DFT results

PdZn7Cd16Mg8O32 (11-1) (No. 12)
functional: DFT-r2SCAN
surface energy: 1.09 J/m²

B3As2P (No. 44)
functional: the study of doping limits (r²SCAN, against HSE06's band edges)
n-type doping limit below the conduction-band bottom: -0.31 eV
p-type doping limit above the valence-band top: -1.02 eV

HfBaSi3O9 (No. 173)
functional: DFT-r2SCAN
shear modulus: 46 GPa
Young's modulus: 116 GPa

Al2In2Zn3CdAs4S4 (No. 1)
functional: DFT-r2SCAN
binding energy of a hydrogen-like donor: 16.8 meV
orbital radius of a hydrogen-like donor: 40.2 Å
static permittivity that screens a point charge: 10.7

V2U2CuKO12 (No. 14)
functional: DFT-r2SCAN
energy of formation: -2.69 eV per atom

Hf12Pb5B6Bi4 (No. 189)
functional: DFT-r2SCAN
remark: the magnetic order is undecided
net moment: 0.03 μB per atom

RuB2 (No. 59), Si at infinite dilution
functional: DFT-r2SCAN
heat of solution of Si: 1.55 eV
heat of solution of Si at saturation: 2.06 eV
change of volume by one atom of Si: 8.0 Å³
binding energy of Si with a vacancy: 1.33 eV

Nb4TaC5 (105) (No. 71)
functional: DFT-r2SCAN
surface energy: 1.60 J/m²